Computed values

We ran DFT-PBEsol on MgAg4Al2 [R-3m] and found that its E_form is -0.08 eV/atom.

When Al₆NP₃As₂ [Pm] is calculated with PET-MAD-S 1.6 (machine-learned potential), the transverse sound velocity vt of the polycrystalline aggregate is 3.965 km/s and the θD from the mean sound velocity is 489.8 K.

We ran DFT (r2SCAN) on a P_Te center (next to 2 Cd and 2 Zn) in Cd₃ZnS₂Te₂ [Pmm2] (1 in 8) and found that its a-axis lattice constant is 4.195 Å, its lattice parameter b is 4.318 Å, its lattice constant c is 12.23 Å, its average distance from the dopant site to its 4 nearest neighbors is 2.416 Å and its lattice volume change on a per-atom basis is -2.331 %.

When the (010) face of Sc₆O₅ [C2/m] (9.4 Å film) is calculated with DFT (r2SCAN), the mean nearest-neighbour (NN) spacing is 2.168 Å, the slab thickness between the outermost nuclei is 8.076 Å and the minimum atomic pair distance r_min is 2.071 Å.

When the (001) face of IrSbP [P2₁/c] (11.5 Å film) is calculated with DFT (r2SCAN), the mean nearest-neighbour (NN) spacing is 2.386 Å, the slab thickness between the outermost nuclei is 9.868 Å and the minimum atomic pair distance r_min is 2.240 Å.

When the (110) surface of InNiGe [F-43m] (10.4 Å film) is calculated with rVV10, the workfunction is 4.62 eV.

When the (101) surface of BaCaAsF [P4/nmm] (8.4 Å film) is calculated with DFT (LDA) (remark: doubtful: the cells may differ in a second way, such as a distortion that only some of them made, so their differences needn't come from the stated change), the calculated energy band gap is 1.31 eV.

We ran r2SCAN+SOC on a Sb_Si center (site 1 of 4) in Sn₄Si₄C₃Ge₅ [P1] (1 in 8) and found that its near-Fermi-level density of states (DOS, window half-width ≈ 0.4 eV) is 0.092 states/eV per atom.

When BaAu₂P₄ [Fddd] is calculated with N12-SX, the calculated energy band gap is 0.88 eV.

We ran SevenNet-l3i5 (machine-learned potential) on the (11-20) face of CsTiO₆I [P312] (10.4 Å film) and found that its surface energy is 0.48 J m-2.

We ran DFT (LDA) on the (110) face of Ti₄AuIn₃ [P4/mmm] (10.4 Å film) and found that its calculated energy band gap is 0.00 eV.

When a neutral C vacancy (next to 1 Mo, 3 Ti and 2 W) in WTi3Mo2C6 [C2/m] (36-atom cell) is calculated with r2SCAN+SOC, the near-Fermi-level density of states (DOS, window half-width ≈ 0.4 eV) is 0.353 states/eV per atom.

When a Mn_Au center in blue gold (AuIn₂) (1 in 8) is calculated with PET-OMat-S (machine-learned potential), the ΔE_sub is 1.19 eV.

When the (110) face of MoGaO₄ [I4₁md] (4.6 Å film) is calculated with hybrid DFT (HSE06), the max. atomic spin moment ms is 0.532 μ_B.

We ran r2SCAN+rVV10 on the (101) face of Ta₅Fe [P4/mmm] (12.1 Å film) and found that its workfunction is 3.80 eV.

When a neutral La vacancy (8-fold site) in La5Sb3Br [P63/mcm] (36-atom cell) is calculated with BEEF-vdW, the near-Fermi-level density of states (DOS, window half-width ≈ 0.4 eV) is 0.876 states/eV per atom.

When the (10-10) face of BaIrGa₂ [P6₃/mmc] (11.1 Å film) is calculated with DFT (r2SCAN), the mean nearest-neighbour (NN) spacing is 2.702 Å, the slab thickness between the outermost nuclei is 9.882 Å and the minimum atomic pair distance r_min is 2.462 Å.

We ran PBEsol+DMFT on Hf5VRu4 [P4/mmm] (remark: not the ground state) and found that its largest lasting magnetic moment of any d shell in the paramagnetic regime is 1.911 μ_B and its maximum instantaneous local moment of a d shell is 2.526 μ_B.

We ran hybrid DFT (HSE06) on Ba₂Sc₂Au₂Te₃Se₃ [Pm] and found that its mixing energy relative to BaScAuTe₃ and BaScAuSe₃ in the P21/m structure is 53.87 meV per atom.

When the (100) face of KLi₂SbSe₄ [I-42m] (7.0 Å film) is calculated with HSE12, the calculated minimum direct band gap is 3.079 eV.

We ran PET-OMAD-S (machine-learned potential) on Au3InSb2 [I4/mmm] and found that its E_form is -0.04 eV/atom.

When MgFe2 [P63/mmc] is calculated with DFT-PBEsol, the total magnetic moment per atom is 1.09 Bohr magnetons per atom.

We ran r2SCAN+rVV10 on a two-dimensional crystal of Bi₂Sb₂Ga₂Te₉ [C2/m] (2 layers) and found that its ionization energy is 4.99 eV.

When the (100) face of CuSn₂GaO₄ [C2/m] (5.6 Å film) is calculated with DFT (r2SCAN), the conduction band minimum below the vacuum level is 2.51 eV.

When a Ta_Sr center in SrLaSi₄ [I-4m2] (1 in 9) is calculated with DFT-PBEsol, the ΔE_sub is 3.10 eV.

When Zn substituting for Be (11-fold site) in Be4B [P4/nmm] (12.5% Zn) is calculated with DFT (r2SCAN), the a-axis lattice constant is 3.416 Å, the lattice constant c is 7.308 Å, the average distance from the dopant site to its 11 nearest neighbors is 2.300 Å and the lattice volume change on a per-atom basis is 8.554 %.

We ran DFT (r2SCAN) on the (110) surface of Sc4PtIn3 [P4/mmm] (6.8 Å film) and found that its workfunction is 3.92 eV.

We ran HISS on a Si_Ge[0] center (site 5 of 5) in Ge₅Si₃ [Pm] (32-atom cell) and found that its calculated largest Eg near the Fermi energy is 1.049 eV and its calculated gap between the highest occupied and lowest unoccupied levels is 1.049 eV.

We ran hybrid DFT (HSE06) on a neutral Y vacancy (next to 2 As, 1 Sb and 3 Se) in Y4SbAsSe2 [P2/m] (32-atom cell) and found that its near-Fermi-level density of states (DOS, window half-width ≈ 0.4 eV) is 0.253 states/eV per atom.

We ran PET-MAD-S 1.6 (machine-learned potential) on BaInP [P4/nmm] and found that its average volume per atom is 33.4 Å3/atom.

We ran DFT (LDA) on a Te_Sb center (5-fold site) in a sheet of AuSb₂S₂ (1 in 8) (remark: doubtful: it includes the strain energy of another functional's geometry) and found that its ΔE_sub is 1.17 eV.

We ran BEEF-vdW on a Hf_Ti center in Zr₅TiN₆ [P-3m1] (1 in 4) (remark: doubtful: it includes the strain energy of another functional's geometry) and found that its ΔE_sub is -0.33 eV.